DFT results

crystal; space group; theory; result
Y6Ag5Sn; Immm; r2SCAN meta-GGA; "mean Bader charge (Y) 1.59 e; mean Bader charge (Ag) -1.55 e; mean Bader charge (Sn) -1.79 e"
K3In2As3; Cmce; r2SCAN+rVV10; "electron mass (along a) 0.16 m_e; electron mass (along b) 0.16 m_e; electron mass (along c) 0.18 m_e"
K2ReS4; P21/m; r2SCAN+rVV10; "nearest neighbours (Re–S) 2.16 Å; nearest neighbours (K–S) 3.13 Å"
NH4MnAs3S6; R3; r2SCAN meta-GGA; largest spin moment within a sphere 4.31 μB
C16H12FeN8; C2/c; r2SCAN+rVV10; "mean Bader charge (Fe) 1.41 e; mean Bader charge (C) 0.56 e; mean Bader charge (N) -1.39 e; mean Bader charge (H) 0.06 e"
CaRh6P4; P-6m2; r2SCAN meta-GGA; "electrons per atom (filled shells, Rh 4d) 8.3; band centre from the Fermi level (filled shells, Rh 4d) -3.33 eV; electrons per atom (filled shells, P 3p) 3.5; band centre from the Fermi level (filled shells, P 3p) -5.34 eV"
Y2Pd3Au2; C2/m; r2SCAN meta-GGA; "shear modulus 39.9 GPa; Young's modulus 107 GPa; Poisson ratio 0.35; density 11.3 g/cm³; hydrostatic bulk modulus 114 GPa; universal anisotropy index 1.2"
strontium indium sulfide; Fddd; r2SCAN+rVV10; "mean Bader charge (Sr) 1.59 e; mean Bader charge (In) 1.34 e; mean Bader charge (S) -1.06 e"
NaTlBa2Br6; R3; r2SCAN meta-GGA; r2SCAN gap without the coupling 4.45 eV
K3Cu2ZnF9; P-3m1; HSE06 hybrid DFT; calculated least direct gap 3.21 eV
Ca3LaZn4; P4/mmm; r2SCAN meta-GGA; "width of hyperbolic range 0.00 eV; mean interband ε2 from 800 to 2500 nm 36"
Ta2Nb3C4; C2/m; r2SCAN meta-GGA; "elastic constant (C44) 161 GPa; elastic constant (C55) 148 GPa; elastic constant (C66) 200 GPa; elastic constant (C15) 14.4 GPa; elastic constant (C25) -4.3 GPa; elastic constant (C35) 49.4 GPa"